Calculated properties

According to r2SCAN+rVV10, a free-standing Hf0.5Zr0.5O2 slab (parent phase: antipolar orthorhombic Pbca, orientation: (100), cation layers: 6) ((hkl) relative to a 10.0 Å × 5.2 Å × 5.1 Å cell, planes alternately Hf and Zr, 3 O → 2 N, 1 times per face per 27 Å² cell) (remark: not checked against measurements) has an effective coordination number in cation layer 1 (counted from the face with the higher vacuum level) of 4.8, an effective coordination number in cation layer 2 (counted from the face with the higher vacuum level) of 5.8, an effective coordination number in cation layer 3 (counted from the face with the higher vacuum level) of 6.8, an effective coordination number in cation layer 4 (counted from the face with the higher vacuum level) of 6.8, an effective coordination number in cation layer 5 (counted from the face with the higher vacuum level) of 6.5 and an effective coordination number in cation layer 6 (counted from the face with the higher vacuum level) of 4.8. According to r2SCAN+rVV10, a free-standing (001) slab of tetragonal (P42/nmc) HfO2 with 6 cation layers (indexed in a 3.6 × 3.6 × 5.2 Å basis, double-sided H2O adsorption, 4 per side per 25 Å² cell) (remark: not checked against measurements; it may have no barrier to the lower form; only metastable) has an effective coordination number in cation layer 1 (counted from the surface, mean of both faces) of 6.7, an effective coordination number in cation layer 2 (counted from the surface, mean of both faces) of 6.8 and an effective coordination number in cation layer 3 (counted from the surface, mean of both faces) of 6.8. At the r2SCAN+rVV10 level, an isolated slab of 10 cation layers cleaved from bulk rutile TiO2 (P42/mnm) along the (001) plane (2×2 surface cell, 2 × (3 oxygen atoms replaced by 2 nitrogen atoms) on each face per 84 Å² cell) (remark: not checked against measurements) shows an effective coordination number in cation layer 1 (counted from the face with the higher vacuum level) of 3.6, an effective coordination number in cation layer 2 (counted from the face with the higher vacuum level) of 4.5, an effective coordination number in cation layer 3 (counted from the face with the higher vacuum level) of 5.7, an effective coordination number in cation layer 4 (counted from the face with the higher vacuum level) of 5.8, an effective coordination number in cation layer 5 (counted from the face with the higher vacuum level) of 5.9 and an effective coordination number in cation layer 6 (counted from the face with the higher vacuum level) of 5.9. At the r2SCAN+rVV10 level, a free-standing (112) film of 8 cation layers cut from tetragonal (P42/nmc) ZrO2 (indexed on a 3.6 × 3.6 × 5.2 Å cell, in-plane lattice relaxed, with areas as cut, bare) (remark: not checked against measurements; the film left that phase as it relaxed, and what it became depends on the search) shows an effective coordination number in cation layer 1 (counted from the surface, mean of both faces) of 5.1.